Calculated properties

- underdense amorphous InGaZnO4 of density 5.53 g/cm³, O atom (bonded to 1 In, 1 Ga and 1 Zn; 2.73 Å from the defect) at an O vacancy holding one H (charge +1; as H on metal; the missing O was bonded to 3 In and 1 Ga; nearest metals Ga at 1.9 Å, In at 2.2 Å, In at 2.4 Å, In at 2.6 Å and Zn at 3.3 Å): LAK on r²SCAN geometries (remark: such values missed their lab check; a learned potential made the glass; includes a lasting rearrangement of the glass) nuclear quadrupole coupling constant C_Q of ¹⁷O 4.78 MHz